YPdAuAg (I-4m2), (100) face, 8.3 Å film
functional: DFT (r2SCAN)
work function Φ: 3.78 eV

VPd3, thin (111)-oriented layer, about 11 Å thick, with Zn for the outermost Pd
functional: optB88-vdW
work function Φ: 4.01 eV

In (P4_132), (001) face, 4.0 Å film
functional: DFT (r2SCAN)
work function Φ: 4.19 eV
measured: In (phase not stated): work function 4.12 eV (polycrystal or average over low-index faces)

Sc2AsTe (R-3m), (10-10) face, 11.3 Å film
functional: hybrid DFT (HSE06)
work function Φ: 3.49 eV

In2TeSe (R-3m), (11-20) surface, 6.4 Å film
functional: DFT-PBEsol
work function Φ: 4.53 eV

ScIrGa (P-62m), (10-10) face, 6.1 Å film
functional: DFT-PBEsol
remark: doubtful
work function Φ: 3.72 eV

CaPt2Ga2 (I4/mmm), (100) surface, 4.1 Å film
functional: hybrid DFT (HSE06)
work function Φ: 3.58 eV

Fe3Co2 (P4/mmm), (110) face, 7.9 Å film
functional: r2SCAN+rVV10
work function Φ: 4.98 eV

TiPd2Sn (I4/mmm), (100) face, 4.3 Å film
functional: DFT (r2SCAN)
work function Φ: 4.38 eV

Zr4PtSi (P4/mcc), (101) surface, 6.2 Å film
functional: DFT (r2SCAN)
work function Φ: 3.50 eV

Co2GaGe (Fm-3m), (110) face, 4.0 Å film
functional: hybrid DFT (HSE06)
remark: doubtful
work function Φ: 4.29 eV

LaIr2Al2 (P4/nmm), (100) face, 12.8 Å film
functional: hybrid DFT (HSE06)
work function Φ: 3.87 eV

Sn2S3, Sb_S (2-fold site) in a sheet, 1 in 18
functional: r2SCAN+D3(BJ)
remark: doubtful
work function Φ: 4.95 eV

full-Heusler TiNi2Sn, (110) face, 6.4 Å film
functional: r2SCAN+rVV10
work function Φ: 4.50 eV

LaAl2Ge2 (P-3m1), (11-20) face, 6.4 Å film
functional: DFT (LDA)
work function Φ: 3.86 eV

ZrGaSe (P4/nmm), (100) surface, 9.1 Å film
functional: DFT-PBEsol
work function Φ: 4.26 eV

Sc4ZrRu5 (P4/mmm), (110) face, 4.5 Å film
functional: DFT (LDA)
work function Φ: 3.62 eV

La3Pt2Ge4 (C2/m), (010) face, 4.3 Å film
functional: DFT (r2SCAN)
work function Φ: 3.91 eV

ReOF2 (C2/m), free-standing 2D crystal, 1 layer
functional: HISS
remark: doubtful: the run may have ended in a false, metastable or unconverged electronic or spin state
work function Φ: 7.49 eV

MnFe2PdNi2 (P4mm), (110) face, 7.4 Å film
functional: DFT (r2SCAN)
work function Φ: 4.47 eV

Sc2In2S (R-3m), (11-20) face, 5.2 Å film
functional: r2SCAN+SOC
work function Φ: 3.62 eV

B19 VPt, (001) face, 14.2 Å film
functional: r2SCAN+SOC
work function Φ: 5.06 eV

Ba4Ag2N, thin (010)-oriented layer, about 12 Å thick (on the ordered crystal's own axes), with Ca for the outermost Ba
functional: hybrid DFT (HSE06)
work function Φ: 2.50 eV

tetragonal Heusler FeRh2Sn, (100) face, 8.2 Å film
functional: hybrid DFT (HSE06)
work function Φ: 4.36 eV

Hf4NbC5 (I4/m), (100) face, 14.5 Å film
functional: hybrid DFT (HSE06)
work function Φ: 3.62 eV

Y2SbTe (P4/mmm), (110) face, 15.3 Å film
functional: r2SCAN+SOC
work function Φ: 3.16 eV

In4HgTe3 (P2/c), (010) face, 8.7 Å film
functional: hybrid DFT (HSE06)
work function Φ: 4.74 eV

ZrPtZnIn, thin (110)-oriented layer, about 9 Å thick, with Cd for the outermost In
functional: DFT-PBEsol
work function Φ: 4.38 eV

BaMgAuGa2 (Imm2), (100) surface, 4.5 Å film
functional: hybrid DFT (HSE06)
work function Φ: 2.52 eV

gamma-MoNi3, (001) face, 13.2 Å film
functional: DFT (r2SCAN)
work function Φ: 4.49 eV

Ti2Mo2CN (Imm2), (010) face, 8.4 Å film
functional: DFT (LDA)
work function Φ: 4.12 eV

Ta4Ru (I4/m), (110) surface, 10.2 Å film
functional: DFT-PBEsol
work function Φ: 4.10 eV